Computed values

Task: estimate the DFT (LDA) result for AgCd2GaS2Se2 (Cm) (remark: doubtful: it includes the strain energy of another functional's geometry).
Answer: heat of formation -0.46 eV/atom

Q: What does DFT-r2SCAN give for Ca5CrSe6 (C2/m)?
A: The heat of formation is -1.99 eV/atom.